Formula & Space group & System & Functional & Remark & Result \\
\hline
Sc5SnTe5 & C2/m & - & DFT-HSE06 & doubtful: it includes the strain energy of another functional's geometry & formation energy -1.29 eV atom⁻¹ \\
YCuTe2 & P2/m, no. 10 & arsenic dopant on a tellurium site (As_Te) (next to 2 Cu), substitution level 1/16 & DFT-HSE06 & - & substitutional energy 1.24 eV \\
TiSi & Cmmm & (100) surface, 5.4 Å film & HSEsol & - & near-Fermi-level density of states (DOS, window half-width ≈ 0.2 eV) 0.430 states/eV per atom \\
Ag3Ga2AlSe6 & I-4, no. 82 & mercury dopant on a gallium site (Hg_Ga) (site 2 of 3), substitution level 1/4 & vdW-DF-cx & doubtful & net spin magnetic moment per cell 0.000 μB; largest on-site spin moment 0.000 μB \\
Sc4Zr5 & I4/mmm & - & HISS & - & near-Fermi-level density of states (DOS, window half-width ≈ 0.2 eV) 0.935 states/eV per atom \\
YLuS2Te & C2, no. 5 & - & PET-OMat-S (machine-learned potential) & - & Debye temperature derived from elastic moduli 230.8 K \\
Sc5GeS5(010) & C2/m, no. 12 & 7.8 Å thick & DFT-HSE06 & - & calculated VBM–CBM gap 0.00 eV \\
Li3LaAs2 & - & film with its surfaces parallel to the (10-10) planes, ~11 Å thick, outermost Li replaced by Cu & MS-PBEl & - & calculated min. direct gap 0.545 eV \\